Calculated properties

## glassy InGaZnO4, O atom (bonded to 2 In and 1 Ga; 3.43 Å from the defect) at interstitial H (charge -1; as a hydroxyl; nearest metals Ga at 2.4 Å, Zn at 2.6 Å, In at 2.8 Å, Ga at 3.1 Å and Zn at 3.3 Å)
r²SCAN results
remark: not checked against measurements; a learned potential made the glass; metals trap two of the electrons, and in HSE06 such forms are almost never as stable as charge +1; includes a lasting rearrangement of the glass; without the cell's charged background, about 0.2 eV higher per unit of positive charge; with the core hole its sign may differ
initial-state O 1s core-level binding energy shift relative to the O average in the defect-free film: -0.09 eV
O 1s BE shift (initial state only, same atom, defective minus pristine): -0.16 eV